compound, space group, case, theory, remark, result
a-Ga-Zn-O (cation ratio Ga:Zn = 1:2), -, "O atom (bonded to 1 Ga and 2 Zn; 2.95 Å from the defect) at an O vacancy holding two H (charge +2; as one H on metal and a hydroxyl; the missing O was bonded to 1 Ga and 3 Zn; nearest metals Ga at 1.7 Å, Zn at 2.1 Å, Zn at 2.3 Å, Zn at 2.9 Å and Ga at 3.4 Å)", HSE06 on r2SCAN geometries, such values missed their lab check; a learned potential made the glass, nuclear quadrupole coupling constant C_Q of ¹⁷O 6.00 MHz
cassiterite (SnO2), -, "Os on the Sn site, charge +1, spin 3/2, about D2h symmetry, nucleus: O with 1 Os at 1.96 Å and 2 Sn at 2.11 to 2.13 Å, 1.96 Å from the atom with the most spin, mean of 4 alike", HSE06, -, ¹⁷O Fermi contact term -2.94 MHz; electron–nuclear dipolar coupling constant T for ¹⁷O (A∥ = A_iso + 2T) -4.62 MHz; nuclear quadrupole coupling constant of ¹⁷O 6.14 MHz; EFG asymmetry parameter η 0.38; spin density integrated over the atom's Voronoi cell 0.129 electrons; l = 0 projected spin population in the atom's PAW sphere 0.001 electrons
hydroxylated m-ZrO2(001) slab with 7.5 bridge-bonded OH per nm² of surface, -, "Zr atom (in C9H17N2Zr; bonded to 2 N and 5 C, and to 3 O of the surface) of the adsorbed product of the step O-H* + ZrCp(NMe2)3 → O-Zr(C5H5)(NMe2)2* + HNMe2, coverage 0.93 per nm²", r2SCAN ΔSCF on r2SCAN+rVV10 geometries, not checked against measurements; the product may have lower forms; less sure for a transition metal in a compound, Zr 3d5/2 core-level binding-energy shift relative to Zr bonded to 3 N and 5 C in gaseous ZrCp(NMe2)3 0.58 eV; initial-state part of the Zr 3d5/2 shift (relative to Zr bonded to 3 N and 5 C in gaseous ZrCp(NMe2)3) 1.55 eV; final-state (screening) part of the Zr 3d5/2 shift (relative to Zr bonded to 3 N and 5 C in gaseous ZrCp(NMe2)3) -0.97 eV
"In-Ga-Zn oxide (amorphous, 1:4:1 metal atomic ratio)", -, "Ga atom (with a share of the trapped electrons; neighbours O at 1.89, 1.91 and 1.98 Å; nearest metal Ga at 2.52 Å; 1.63 Å from the defect) at an O vacancy (charge 0; the missing O was bonded to 2 Ga and 1 Zn; nearest metals Ga at 1.5 Å, Ga at 1.6 Å, Zn at 2.7 Å, Ga at 3.0 Å and Ga at 3.5 Å)", r2SCAN ΔSCF, not checked against measurements; a learned potential made the glass, "EB(Ga 2p) − ⟨EB(Ga 2p, defect-free film)⟩ -0.31 eV"
a shorted capacitor of polar (Pca21) HfO2 (111) between Ru(0001) electrodes, -, "6 cation planes thick, hcp Ru strained to fit the film, abrupt single-domain model, polarization counted from cubic fluorite, with 1/2 O removed and 1/2 F added for each outermost cation at its top interface, polarized toward the top interface", r2SCAN+rVV10, not checked against measurements; includes any change in the interface's reconstruction, "energy change from the stoichiometric interface (relative to O2 and F2 at 0 K, uncorrected) -0.18 eV per O replaced"
"In-Ga-Zn oxide (amorphous, 4:1:1 metal atomic ratio)", -, "In atom (bonded to 6 O; 3.28 Å from the defect) at an O vacancy with one H 3.5 Å away (charge -1; as H on metal; the missing O was bonded to 2 In and 1 Ga; the metals nearest to the vacant site are In at 1.7 Å, In at 1.8 Å, In at 2.1 Å, In at 3.0 Å and In at 3.6 Å)", r²SCAN, "such values missed their lab check, which had only other elements; a learned potential made the glass; it may ionize in a larger cell; metals trap two of the electrons, and in HSE06 such forms are almost never as stable as charge +1; the sign means little, as η is near 1", ¹¹⁵In NQCC (C_Q) 217 MHz; EFG asymmetry parameter η 0.92
β-Si3N4, P63/m, "Mg on Si's site next to interstitial O, charge -1, spin 1/2, about Cs symmetry, nucleus: N with 3 Si at 1.74 Å, 2.97 Å from the atom with the most spin", HSE06, -, ¹⁴N isotropic hyperfine coupling constant 0.63 MHz; ¹⁴N anisotropic hyperfine constant b (A∥ = a + 2b) 0.95 MHz; ¹⁴N quadrupole coupling constant e²qQ/h -2.44 MHz; EFG asymmetry parameter η 0.06; spin density integrated over the atom's Voronoi cell 0.014 electrons; p-orbital spin population in the atom's PAW sphere 0.010 electrons
"In-Ga-Zn oxide (amorphous, 2:1:2 metal atomic ratio)", -, "Ga atom (with a share of the trapped electrons; neighbours O at 1.85, 1.85 and 1.91 Å; nearest metal Zn at 2.72 Å; 1.6 Å from the defect) at an O vacancy (charge 0; the missing O was bonded to 1 In, 1 Ga and 1 Zn; nearest metals Ga at 1.6 Å, In at 1.6 Å, Zn at 2.0 Å, In at 3.3 Å and Zn at 3.4 Å)", r²SCAN, such values missed their lab check; a learned potential made the glass, C_Q(⁷¹Ga) 10.3 MHz; EFG asymmetry parameter η 0.60
Pd_3/ZrN(100) (clean surface), -, lowest heaped or upright form, r2SCAN+rVV10, the program warned about an electronic state, smallest Pd-Pd separation within the cluster 2.51 Å; shortest bond length to surface N 2.07 Å; cluster charge by Bader (QTAIM) partitioning -1.24 e; sum of the Hirshfeld spin moments of the cluster atoms 0.0 Bohr magnetons; cluster adhesion energy referenced to the unrelaxed gas-phase cluster in its supported shape (positive means bound) 7.06 eV
"Pca2₁ HfO2 with 6.25% In on cation sites, compensated by vacancies on 1.56% of O sites", -, "clamped to the polar phase's (111) plane at +2% biaxial strain, in its own lowest orientation, one quasi-random Hf30In2O63 cell", r²SCAN, not checked against measurements, total energy relative to the ferroelectric orthorhombic (Pca2_1) film 0.0 meV per formula unit
pristine Cu(111), -, "N atom (bonded to 2 C and Si) of intact adsorbed SiMe(NMe2)3, coverage 1.14 per nm²", RPBE ΔSCF on r2SCAN+rVV10 geometries, "not checked against measurements; the hole is probably overscreened in this small cell; a charge-transfer final state, so the main line may lie higher", "core-level N 1s binding-energy shift (relative to N bonded to 2 C and Si in gaseous SiMe(NMe2)3, after adding the adsorbate-free surface's work function) 0.87 eV"
α-cristobalite SiO2(101) with 4.9 single silanols per nm², -, "band of the symmetric Hf-N stretch of N bonded to two C and Hf (mixed with the rock of CH3 bonded to N; symmetric N-C stretch of CH3 bonded to N; one mode per cell) at the reacting site after the step Mg-O-H* + Hf(NMe2)4 → Mg-O-Hf(NMe2)3* + HNMe2 (earlier: MgCp2 binds at O-H and loses Cp as CpH, then H2O replaces the grafted group's Cp with OH, releasing CpH), 1.6 nm² cell", r2SCAN+rVV10, not checked against measurements; the product may have lower forms, "integrated IR absorption intensity per cell, polarised along the surface normal 11 km/mol"
wurtzite GaN, P63mc, "Be on Ga's site next to Ca on Ga's site, charge -1, spin 1/2, about C1 symmetry, nucleus: N with 1 Be at 1.79 Å and 3 Ga at 1.94 to 1.95 Å, 2.65 Å from the atom with the most spin", HSE06, -, p-orbital spin population in the atom's PAW sphere 0.065 electrons
amorphous HfO2 with 6.7 OH groups/nm², -, "surface O atom (bonded to Hf, and to Hf of the adsorbate; 0.3 Å below the adsorbate-free surface's top heavy atom) beside the adsorbed product of the step O-H* + O-HfCl3* → (O)2HfCl2* + HCl (earlier: HfCl4 binds at O-H and loses Cl as HCl), coverage 0.84 per nm²", PBEsol ΔSCF on r2SCAN+rVV10 geometries, "its lab check passed, but had no case like this; one small patch, and a learned potential made the glass; the product may have lower forms", BE(O 1s) relative to E_vac of the surface prior to adsorption (single-line experimental calibration) 534.27 eV; O 1s BE shift from the substrate signal -0.24 eV
δ-ZnCl2 (100) slab, -, "reaction Zn* + Cl* + H2O(g) → Zn(OH)* + HCl(g) at a top Zn atom (originally bonded to 4 Cl), 1.82 nm² cell", ωB97M-V//r2SCAN+rVV10, not checked against measurements, reaction energy of the ligand's uptake 0.41 eV
a-In-Zn-O (cation ratio In:Zn = 1:1), -, "O atom (bonded to 2 In and 2 Zn; to 2 In and 3 Zn without the defect; 3.85 Å from the defect) at interstitial H (charge -1; as H on metal; nearest metals In at 1.8 Å, Zn at 2.6 Å, In at 3.1 Å, Zn at 3.1 Å and Zn at 3.1 Å)", HSE06 on r2SCAN geometries, such values missed their lab check; a learned potential made the glass; usually not the lowest form at this charge, nuclear quadrupole coupling constant C_Q of ¹⁷O 1.68 MHz
Ga2O3 (amorphous), -, "O atom (of a hydroxyl; neighbours Ga at 1.88 Å (which has 4 O), Ga at 1.96 Å (6 O); H at 0.978 Å; 0.98 Å from the defect) at interstitial H (charge +1; as a hydroxyl; nearest metals Ga at 2.4 Å, Ga at 2.5 Å, Ga at 2.5 Å, Ga at 2.6 Å and Ga at 3.0 Å)", HSE06 on r2SCAN geometries, "such values missed their lab check; a learned potential made the glass; the sign means little, as η is near 1", nuclear quadrupole coupling constant C_Q of ¹⁷O 6.42 MHz; EFG asymmetry parameter η 0.78
the reaction Ti(CH3CH(CH3)O)2* → Ti(CH3CH(CH3)O)(CH3C(CH3)O)* + H* on Si/Ti-terminated C54-TiSi2(131) (axes a < b < c), -, -, harmonic transition-state theory on optB88-vdW//rev-vdW-DF2, "the same calculation in rev-vdW-DF2 missed its lab check on barriers; the barrier may be too low, as DFT didn't follow the whole path", "log10 of the forward rate constant in s⁻¹ at 200 °C 3.4; log10 of the forward rate constant in s⁻¹ at 300 °C 4.9; log10 of the forward rate constant in s⁻¹ at 400 °C 6.0; log10 kb (s⁻¹ per site, unit coverages) at 300 °C 7.8"
AlN(0001) with 75% OH and 25% H2O on the top-layer Al sites, -, "C atom (in C2H3O2; bonded to 3 H and C) of reacted acetic acid (split into C2H3O2 (on Al) and H (on O)), coverage 1.00 per nm²", HSE06 ΔSCF on r2SCAN+rVV10 geometries, "its lab check passed, but had no case like this; the slab has an unscreened polarization field; the surface is metastable, as it has a lower form; the slab's own field lowers the top's lines by roughly 0.55 eV against the substrate's; other products may be lower", BE(C 1s) relative to E_vac of the surface prior to adsorption (single-line experimental calibration) 290.12 eV
Al(C2H5)2Cl adsorbed on Al-terminated Al3Ta(110), -, -, detailed balance with unit sticking on rev-vdW-DF2, "this method missed its lab check on binding energies; some starts fell apart, so it may be short-lived", log₁₀ of the desorption rate coefficient in s⁻¹ at 200 °C 0.6
"O3 adsorbed on fluorinated rutile GeO2(110), with 5.6 terminal F and 5.6 bridging F per nm²", -, "coverage 0.93 per nm², intact", rev-vdW-DF2//r2SCAN+rVV10, not checked against measurements; depends on the slab's thickness, adsorption energy (negative if bound) -0.20 eV
third transition state for Si–O bond cleavage in Si(OH)3-OSiH3 (SiO2 cluster model) by H3PO4 in water, -, "2 further explicit waters, etchant at 1 mol/L, associative path; at this point: Si-O breaks", B3LYP-D4/C-PCM, -, Si–O(leaving group) distance 2.241 Å; magnitude of the imaginary vibrational frequency 83 cm⁻¹
"In-Ga-Zn oxide (amorphous, 1:1:2 metal atomic ratio)", -, "O atom (bonded to 1 In, 1 Ga and 1 Zn; 3.06 Å from the defect) at interstitial H (charge -1; as H on metal; nearest metals Zn at 1.7 Å, In at 2.0 Å, In at 2.8 Å, Zn at 3.1 Å and Ga at 3.4 Å)", r²SCAN, "not checked against measurements; a learned potential made the glass; usually not the lowest form at this charge; without the cell's charged background, about 0.2 eV higher per unit of positive charge; with the core hole its sign may differ", initial-state O 1s core-level shift (CLS) from the mean O binding energy in the defect-free film -0.72 eV; change in the atom's initial-state O 1s binding energy on introducing the defect -0.14 eV
3C-SiC, -, "C-on-Si antisite adjacent to H in an interstitial position, 3C polytype, charge 0, spin 1/2, about C3v symmetry, nucleus: C with 3 C at 1.57 Å and 1 H at 1.65 Å, part of the defect and with the most spin", HSE06, -, ¹³C Fermi contact term a 86.7 MHz; ¹³C anisotropic hyperfine parameter b (A∥ = a + 2b) 51.9 MHz; spin density integrated over the atom's Voronoi cell 0.447 electrons; l = 0 projected spin population in the atom's PAW sphere 0.022 electrons; p-orbital spin population in the atom's PAW sphere 0.282 electrons
bare hexagonal La2O3(0001), -, "ordered monolayer of the amine C10H6F17N (R-NH2 → RNH2*, R = 1H,1H,2H,2H-perfluorodecyl), 3.74 molecules per nm², 2 per cell", rev-vdW-DF2, this kind of calculation missed its lab check, "monolayer thickness (top atom of the uncoated surface to top atom of the molecules, excluding H) 14.2 Å"
Ru, "P6_3/mmc, #194", "in shear on (0001) along [2-1-10], other stresses relaxed", RPBE, -, true stress in shear at 1.4% strain 2.50 GPa; true stress in shear at 3.5% strain 6.15 GPa; true stress in shear at 7% strain 11.6 GPa
second transition state in the aqueous oxidation of the Si-Si bond of SiH2F-SiH3 (a cluster model of silicon) by peracetic acid with HF, -, "3 further explicit waters, etchant at 1 mol/L, its parts already together, multistep oxidation; at this point: Si-O forms, Si-Si breaks, O-O breaks and 3 H transfers", ωB97M-V/SMD//B3LYP-D4, -, Si(central)–Si(leaving) Wiberg index 0.73; IAO partial charge of the central Si 1.03 e; IAO charge on the leaving Si 0.35 e
H2 on Si-terminated tetragonal WSi2(112) with 12.1 preadsorbed Si atoms/nm², -, 1.24 nm² cell, optB88-vdW//rev-vdW-DF2, the same calculation in rev-vdW-DF2 missed its lab check on clean surfaces, adsorption energy E_ads (negative = bound) -0.08 eV; change in adsorption energy relative to the clean surface (positive = weaker binding) -0.01 eV
"hydroxylated anatase TiO2(001), with 4.7 terminal OH per nm²", -, "Cl atom (bonded to Si; one of 2 alike) of intact adsorbed SiCl4, coverage 0.78 per nm²", r2SCAN ΔSCF on r2SCAN+rVV10 geometries, "its lab check passed, but had no case like this; the real surface's full reconstruction is left out", BE(Cl 2p3/2) relative to E_vac of the surface prior to adsorption (single-line experimental calibration) 205.06 eV
reaction Ir(EtCp)(chd)* → Ir(EtCp)* + chd* on Ir(111) precovered with 7.4 O per nm², -, "1.61 nm² cell, chd: 1,3-cyclohexadiene", rev-vdW-DF2, this method missed its lab check on clean surfaces' barriers; any barrier to entering the layer is left out; DFT didn't follow the whole path, transition-state energy referenced to the vapor-phase reactant 0.03 eV
amorphous In-Ga-Zn oxide (In:Ga:Zn = 2:3:1), -, "O atom (neighbours Ga at 1.81 Å (which has 3 O), Zn at 1.95 Å (4 O), In at 2.14 Å (5 O); 1.96 Å from the defect) at an O vacancy holding one H (charge +1; as H on metal; the missing O was bonded to 1 In, 2 Ga and 1 Zn; nearest metals Ga at 1.8 Å, Zn at 2.2 Å, In at 2.4 Å, Ga at 3.1 Å and Zn at 3.5 Å)", r²SCAN, such values missed their lab check; a learned potential made the glass; includes a lasting rearrangement of the glass, nuclear quadrupole coupling constant C_Q of ¹⁷O 5.13 MHz; EFG asymmetry parameter η 0.20
PtAl, "P2_13, #198", "substrate-free layer, 1.22 nm thick, parallel to the (100) plane, 10 atomic layers, both faces Al/Pt-terminated and cut 0.92 Å above the next Al/Pt layer, with 4.2 Cl atoms/nm² adsorbed in an ordered layer on the top face, 300 K, current along the more conductive in-plane <100> axis", r²SCAN, not checked against measurements, ballistic electrical conductance per unit transverse length 4.20 G₀/nm; area-specific ballistic conductance G_bal/A 0.267 ×10¹⁵ S/m²; per-area ballistic conductance ratio (G/A)/(G/A)_bulk 1.32; conductivity relative to bulk at the same constant relaxation time 1.07; ballistic conductance relative to the clean film along the same crystal direction 0.840